First-principles data

When the band of the O-H stretch of weakly hydrogen-bonded OH bonded to Si (the higher in wavenumber of 2 such; one mode per cell) at the reacting site after the step O-SiMe3* + MoO2Cl2 → O-MoO2Cl* + SiMe3Cl (earlier: SiMe3(NMe2) binds at O-H and loses NMe2 as HNMe2) on low-cristobalite SiO2(101) (single-silanol coverage: 4.9 nm⁻²) (1.6 nm² cell) is calculated with r²SCAN+rVV10 (remark: not checked against measurements; the product may have lower forms), the infrared intensity I_⊥ (per cell, field perpendicular to the surface plane) is 1.9 km/mol.